{"formula": "ZrGeO4(001) on Pb3O4(100)", "xc": "r²SCAN+rVV10", "work of separation [J/m²]": 0.791, "shortest distance across [Å]": 2.09, "interface dipole [eV]": 0.957}
{"formula": "Fm-3m CaSe(100) on P213 ZrOS(100)", "xc": "r²SCAN+rVV10", "work of separation [J/m²]": 1.26, "shortest distance across [Å]": 2.40, "interface dipole [eV]": 0.179}
{"formula": "Fm-3m SrS(100) on F-43m InAs(110), fit 2", "xc": "r²SCAN+rVV10", "work of separation [J/m²]": 0.531, "shortest distance across [Å]": 2.69, "interface dipole [eV]": -1.21}
{"formula": "Sn-terminated Ti2SnC(0001)–Cr(110) interface", "xc": "r²SCAN+rVV10", "work of separation [J/m²]": 3.23, "work of adhesion (at most twice the metal's surface energy) [J/m²]": 3.23, "contact angle [degrees]": 88.2, "spacing [Å]": 2.38}
{"formula": "NaCl(100) on Bi2OS2(001)", "xc": "r²SCAN+rVV10", "work of separation [J/m²]": 0.520, "shortest distance across [Å]": 2.91, "interface dipole [eV]": -0.283}
{"formula": "MgF2(101) on WSe2(0001)", "xc": "r²SCAN+rVV10", "work of separation [J/m²]": 0.284, "shortest distance across [Å]": 3.07, "interface dipole [eV]": 0.260}
{"formula": "SrTiO3(110) on MgGeP2(110)", "xc": "r²SCAN+rVV10", "work of separation [J/m²]": 1.35, "shortest distance across [Å]": 1.91, "interface dipole [eV]": -1.71}
{"formula": "YGe(010) on CdCl2(0001)", "xc": "r²SCAN+rVV10", "remark": "this method failed a lab check: work of separation", "work of separation [J/m²]": 0.890}
{"formula": "Ar(111) on PbTi3O7(001)", "xc": "r²SCAN+rVV10", "work of separation [J/m²]": 0.169, "shortest distance across [Å]": 3.27, "interface dipole [eV]": -0.324}
{"formula": "HfW2(110) on AlSb(110)", "xc": "r²SCAN+rVV10", "remark": "this method failed a lab check: work of separation", "work of separation [J/m²]": 2.98}
{"formula": "ZnTe(110) on PbSe(110), lattice match 3", "xc": "r²SCAN+rVV10", "work of separation [J/m²]": 0.327, "shortest distance across [Å]": 2.45, "interface dipole [eV]": 0.462}
{"formula": "SnSe(100) (Pnma) on SrNiF6(11-20)", "xc": "r²SCAN+rVV10", "work of separation [J/m²]": 0.996, "shortest distance across [Å]": 1.97, "interface dipole [eV]": -3.04}